First-principles data

* Zr2VFe3 [P63/mmc], (10-10) surface, 8.7 Å film: r2SCAN (remark: doubtful) electron work function 3.63 eV
* SrMgZnGe2 [I-4m2, #119], (100) surface, 4.4 Å thick layer: SG4 electron work function 2.87 eV
* U2PtC2 [I4/mmm, #139], (110) surface, 9.8 Å thick layer: PBEsol electron work function 2.85 eV
* Ti5Co3Al2 [P4/mmm, #123], (101) surface, 11.3 Å thick layer: PBEsol electron work function 3.88 eV
* NbV5W4 [P4/mmm, #123], (101) surface, 12.0 Å thick layer: r2SCAN electron work function 3.94 eV
* Ir4Rh3 [I4/mmm], (101) surface, 8.0 Å film: LDA electron work function 4.78 eV
* Pt2Cu, thin (0001)-oriented layer, approximately 13 Å thick, with Au on the outermost Pt sites: PBEsol (remark: doubtful) electron work function 5.10 eV
* SrMgPd [Pnma, #62], (100) surface, 7.5 Å thick layer: HSE06 electron work function 3.54 eV
* CaLa2Ni4Ga2 [C2/m, #12], (010) surface, 6.2 Å thick layer: BEEF-vdW electron work function 3.23 eV
* MgTaIrZn [F-43m, #216], (110) surface, 13.3 Å thick layer: PBEsol electron work function 4.39 eV
* La4YGa5 [P4/mmm], (101) surface, 14.4 Å film: HSE06 electron work function 3.27 eV
* RuAl2 [I4/mmm, #139], (101) surface, 5.9 Å thick layer: rMGGAC electron work function 4.42 eV
* Ba2PtAs2 [C2/m, #12], (010) surface, 6.4 Å thick layer: r2SCAN electron work function 2.96 eV
* SrAu6Ge [R-3m, #166], (11-20) surface, 10.3 Å thick layer: HSE06 electron work function 4.56 eV
* RuSn2 [I4/mcm], (100) surface, 12.7 Å film: r²SCAN+SOC electron work function 4.39 eV
* Ti3Mo3Ge2Si [P-62m], (10-10) surface, 6.0 Å film: r2SCAN electron work function 4.17 eV
* Sc3Pd2 [P4/mbm, #127], (100) surface, 7.3 Å thick layer: PBEsol electron work function 3.67 eV
* W4B3, (010) film, about 8 Å thick, with Mo for the outermost W: r2SCAN electron work function 4.45 eV
* Pt2Sn [I4/mmm, #139], (100) surface, 7.8 Å thick layer: HSEsol electron work function 4.92 eV
* Ni2Zn2Ge [P-3m1, #164], (10-10) surface, 10.2 Å thick layer: r²SCAN+rVV10 electron work function 4.45 eV
* PdAg3 [Pmmn, #59], (100) surface, 9.3 Å thick layer: r2SCAN electron work function 4.57 eV
* Al2PAs [P-6m2], (11-20) surface, 10.9 Å film: LDA (remark: doubtful) electron work function 5.69 eV
* PdNiF2 [R-3m, #166], (11-20) surface, 5.7 Å thick layer: BLYP electron work function 3.87 eV
* Ti3WRu4 [R-3m, #166], (11-20) surface, 8.6 Å thick layer: PBEsol electron work function 4.64 eV
* Sc6Ga2N [Fm-3m, #225], (111) surface, 10.0 Å thick layer: PBEsol (remark: doubtful: the smearing may have much effect on the result) electron work function 3.82 eV
* TiNb4Ge3 [I4/mcm, #140], (101) surface, 11.2 Å thick layer: HSE06 electron work function 4.09 eV
* Ir4Rh [I4/m, #87], (110) surface, 12.8 Å thick layer: r2SCAN electron work function 5.06 eV
* UPb2 [Cmmm], (100) surface, 4.5 Å film: LDA electron work function 4.13 eV
* VMo4Si3 [I4/mcm], (101) surface, 10.7 Å film: vdW-DF3-opt2 electron work function 4.65 eV
* MgSnAt4, neutral vacant Sn site (Va_Sn) in a sheet, 36 atoms per supercell: r²SCAN+rVV10 electron work function 5.65 eV
* LaCoPO [P4/nmm], (100) surface, 3.9 Å film: vdW-DF-C09 electron work function 3.84 eV
* Mg2Pd3Sn3 [P63/mcm, #193], (11-20) surface, 7.9 Å thick layer: PBEsol electron work function 4.62 eV